Simulation summary

Q: What does rev-vdW-DF2//r2SCAN+rVV10 give for the etch step HCl(g) → Cl (on 1 W) + H (on 1 O) (HCl splitting its H-Cl bond, starting over W and O) on bare monoclinic WO3(001) (1.08 nm² cell) (remark: not checked against measurements)?
A: The intrinsic activation energy (relative to the adsorbed reactant) is 0.03 eV, the apparent activation barrier relative to the separated reactants is -0.50 eV, the backward reaction barrier is 0.03 eV and the overall activation energy, taken as the largest climb from any state to a later one is 0.03 eV.

Q: What does RPBE//r2SCAN+rVV10 give for the reaction N-AlMe2* + H → N-AlMe* + CH4 (ligand's removal by a hydrogen atom; following N-H* + AlMe3 → N-AlMe2* + CH4; the grafted Al is bonded to one N and one NH2 of the surface) on AlN(10-10) with NH2 on every surface Al and H on every surface N, one per atom (0.93 nm² cell) (remark: not checked against measurements)?
A: The activation barrier from the adsorbed state is 0.63 eV, the relative energy of the transition state (zero = separated reactants) is 0.61 eV and the reverse activation barrier measured from the adsorbed final state is 2.22 eV.

Task: estimate the r2SCAN+rVV10 result for the reaction O-H* + Mo(PhEt)2 → O-Mo(PhEt)(PhEt·H)* (Mo(PhEt)2 = bis(ethylbenzene)molybdenum) on amorphous Ta2O5 with 4.7 OH per nm² (1.27 nm² cell) (remark: this method missed its lab check on barriers; a lower path may exist; crowded by its periodic images; one patch of a glass that a learned potential made; the slab has a lower form).
Answer: Ea from the adsorbed state 1.26 eV and ΔETS (vs. separated reactants) -0.15 eV

Task: estimate the rev-vdW-DF2//r2SCAN+rVV10 result for the reaction Ge2H6 → GeH2(GeH3)* + H* (opening one of the surface's Si-O bonds) on amorphous SiO2 after drying, with exposed, strained Si and a free OH coverage of 1.4 per nm² (1.45 nm² cell) (remark: r2SCAN+rVV10 missed its lab check on barriers; one patch of a glass that a learned potential made; the slab has a lower form).
Answer: Ea from the adsorbed state 0.58 eV and ΔETS (vs. separated reactants) 0.11 eV

Task: estimate the rev-vdW-DF2//r2SCAN+rVV10 result for the reaction NH2* + OctSH → C8H17S* + NH3 (OctSH = 1-octanethiol) on non-crystalline Si3N4 with 4.3 surface NH2 and 4.3 surface NH per square nanometer (2.33 nm² cell) (remark: r2SCAN+rVV10 missed its lab check on barriers; its edge-sharing tetrahedra may be unusually reactive; one patch of a glass that a learned potential made; the slab has a lower form).
Answer: Ea from the adsorbed state 1.02 eV and ΔETS (vs. separated reactants) 0.06 eV

Q: What does HSE06-D3(BJ)//r2SCAN+rVV10 with a ωB97M-V cluster correction give for the reaction SiCl4(g) → SiCl3* + Cl* (dissociative adsorption) at the two atoms of one dimer (bare Si and bare Si) on otherwise H-covered Si(001)-2×1 (2.36 nm² cell) (remark: r2SCAN+rVV10 missed its lab check on barriers)?
A: The activation barrier from the adsorbed state is 0.37 eV, the relative energy of the transition state (zero = separated reactants) is -0.15 eV, the backward reaction barrier is 2.61 eV and the overall reaction barrier, maximum energy rise from any state to a subsequent state is 0.37 eV.

Task: estimate the r2SCAN+rVV10 result for the ligand transfer F* + Al(CH3)3 → CH3* + AlF(CH3)2, which hands CH3 to a top Zn atom (originally bonded to 4 F and 1 O) on fluorinated (10-10)-oriented wurtzite ZnO, fluorine areal density 11.9×10¹⁴ cm⁻² (1.34 nm² cell) (remark: this method missed its lab check on barriers; a higher saddle may lie on the way; a lower path may exist; the saddle may be that of another motion; the surface is metastable, as it has a lower form).
Answer: intrinsic activation energy (relative to the adsorbed reactant) 0.11 eV, apparent activation barrier relative to the separated reactants -1.18 eV, reverse reaction barrier with the products still adsorbed 0.96 eV and effective barrier including desorption, defined as the largest rise from any state to a later state 1.61 eV

Q: What does optB88-vdW//r2SCAN+rVV10 give for the reaction BuSH → SBu* + H* (by S-H scission; BuSH = butanethiol) on bare (0001) face of ruthenium (1.01 nm² cell) (remark: r2SCAN+rVV10 missed its lab check on barriers)?
A: The Ea from the adsorbed state is 0.14 eV and the ΔETS (vs. separated reactants) is -1.57 eV.

Task: estimate the rev-vdW-DF2//r2SCAN+rVV10 result for the reaction Mg(C5H5)2(g) → MgC5H5* + C5H5* (dissociative adsorption; MgC5H5 goes to the P atom and C5H5 to the In atom) at two bonded surface atoms (bare In and bare P) on clean InP (110) (1.47 nm² cell) (remark: r2SCAN+rVV10 missed its lab check on barriers; a higher saddle may lie on the way; the saddle covers only part of the step; the saddle may be that of another motion).
Answer: activation barrier from the adsorbed state 0.91 eV, relative energy of the transition state (zero = separated reactants) -0.12 eV, reverse barrier (from the adsorbed state) 0.78 eV and overall reaction barrier, maximum energy rise from any state to a subsequent state 0.91 eV

Task: estimate the r2SCAN+rVV10 result for the reaction OH* + HCOOH → O2CH* + H2O on amorphous Al2O3 with 7.2 OH per nm² (1.11 nm² cell) (remark: this method missed its lab check on barriers; includes a surface proton's move; one patch of a glass that a learned potential made; the slab has a lower form).
Answer: Ea from the adsorbed state 0.13 eV

Task: estimate the ωB97M-V//r2SCAN+rVV10 result for the reaction C3H9OSi* + H* → C3H10OSi at a full inhibitor layer of (dimethylamino)trimethylsilane (bound by SiMe3(NMe2) + H* → SiC3H9* + C2H7N; 2.5 per nm²) on amorphous Si2N2O surface terminated with 1.7 NH2, 3.4 OH and 3.4 NH groups per nm² (1.18 nm² cell) (remark: r2SCAN+rVV10 missed its lab check on layers' densities and losses; from a constrained structure, not a true saddle; its edge-sharing tetrahedra may be unusually reactive; one patch of a glass that a learned potential made; the slab has a lower form).
Answer: reaction barrier 3.72 eV

Q: What does rev-vdW-DF2//r2SCAN+rVV10 give for the reaction MoO2Cl2 → MoO2Cl* + Cl* on bare cubic TaN(100), distorted (1.54 nm² cell) (remark: r2SCAN+rVV10 missed its lab check on barriers; a higher saddle may lie on the way; a structure isn't fully relaxed; its electronic state is in doubt; the ideal slab's distortion is peculiar to this cell; the saddle may be that of another motion)?
A: The Ea from the adsorbed state is 0.89 eV and the ΔETS (vs. separated reactants) is -4.92 eV.